Formula & Space group & System & Theory & Remark & Result \\
\hline
monoclinic NaLiTi2S4 & P2/m & m/n superlattice, m = 1, n = 1 & r²SCAN+rVV10 & - & calculated electronic band gap 0.00 eV \\
NiPtGe4 & P21212 & 2 + 2 superlattice & LDA & doubtful: it includes the strain energy of another functional's geometry & heat of formation -0.29 eV/atom \\
BiInO3 & P63/mmc & - & mBJ & - & directional harmonic mean hole mass ⟨1/mh*⟩⁻¹ 1.633 mₑ \\
tetragonal BaSrMg4Cu2In2 & P4mm & m/n superlattice, m = 1, n = 1 & vdW-DF2 & - & near-Fermi-level density of states (DOS, window half-width ≈ 0.4 eV) 0.656 states/eV per atom \\
monoclinic NiPtAu2Ag4 & Pc & m/n superlattice, m = 2, n = 2 & MACE-MPA-0 (machine-learned potential) & - & mean atomic volume 16.8 Å³/atom \\
orthorhombic Hf2Ta2WRu & Pmm2 & m/n superlattice, m = 2, n = 2 & MACE-MPA-0 (machine-learned potential) & - & Voigt–Reuss–Hill shear modulus 59.96 GPa; VRH-averaged elastic modulus E 163.6 GPa; Poisson's ratio νH in the Hill approximation 0.364; longitudinal wave speed cL in a polycrystal 4.271 km/s; shear sound speed (polycrystalline) 1.976 km/s; Debye temperature ΘD from the average sound velocity 252.4 K \\
tetragonal CaPd2SnSi & I4mm & - & r2SCAN & - & heat of formation -0.73 eV/atom \\
rhombohedral Y10CP & R-3m & m/n superlattice, m = 2, n = 2 & r²SCAN+D3(BJ)-ATM & doubtful: it includes the strain energy of another functional's geometry & heat of formation -0.36 eV/atom \\
tetragonal La2Lu2Si2O & I4/mmm & - & PBEsol & - & mean atomic volume 22.3 Å³/atom \\
orthorhombic CoNiCuAl3 & Pmma & m/n superlattice, m = 2, n = 2 & EAM (force field) & - & mean atomic volume 13.4 Å³/atom \\
orthorhombic SrLaLiSTe2 & Cmcm & - & r2SCAN & - & heat of formation -1.89 eV/atom \\
orthorhombic YZrCoNiAl & Pmm2 & m/n superlattice, m = 2, n = 2 & PBEsol & - & mean atomic volume 16.7 Å³/atom \\